Q: What does GLLB-SC give for GaAl2As3 in Imm2 (at a pressure of 6 GPa) (remark: doubtful)?
A: The CBM effective mass is 0.32 m₀.

Q: What does DFT-LDA give for a sheet of GeS (+2.4% biaxial strain in its plane)?
A: The CBM effective mass is 0.53 m₀.

Task: estimate the GW (G0W0@PBE) result for SnWO5 in Pm.
Answer: theoretical smallest direct gap 2.218 eV

Q: What does CHGNet 0.3.0 (machine-learned potential) give for La2TiGaO6 in P4/mmm (at 20 GPa)?
A: The cell volume per atom is 11.2 Å^3/atom.